First-principles data

[r²SCAN+rVV10] a single B adatom on monolayer 1T-ZrS2 (remark: not checked against measurements; may depend on the cell and k-mesh): adsorption energy relative to the free atom (negative = bound) = -3.660 eV
[PBEsol ΔSCF on r²SCAN+rVV10 geometries] AlN(10-10), with one OH on each top Al and one H on each top N, surface Al atom (bonded to 3 N and O, and to F of the adsorbate; 1.6 Å below the adsorbate-free surface's top heavy atom) beside intact adsorbed WF6, coverage 1.08 per nm² (remark: its lab check passed, but had no case like this; the surface is metastable, as it has a lower form; partly dissociated, with a bond stretched by over 18%; at best metastable, as a reacted form is lower; a bond of the surface opens): XPS chemical shift of Al 2p3/2 from the substrate component = 0.83 eV
[HSE06 on r²SCAN geometries] Ge(100)-(2×1), with one SH and one H on each dimer, and every SH on the same side of the row, recoil ejection of GeH from the surface, kick along the outward normal to the group GeH as a whole, which has 3 Ge-Ge bonds to the surface and whose Ge lies 2.34 Å below the highest atom, 1.28 nm² cell at 0 K (remark: the same calculation in r2SCAN missed its lab check on differences between elements' cohesive energies): energy required to fully detach neutral GeH without re-optimisation of either fragment = 5.80 eV
[r²SCAN + Kubo-Greenwood on PBEsol geometries] ruthenium metal (Ru) [P63/mmc], random distribution of Pt on the Ru sublattice, 12.0 per 100 lattice sites, atoms at rest, averaged over directions: ρ_res = 15.9 μΩ-cm, residual resistivity per unit defect concentration = 1.3 μΩ cm per % of sites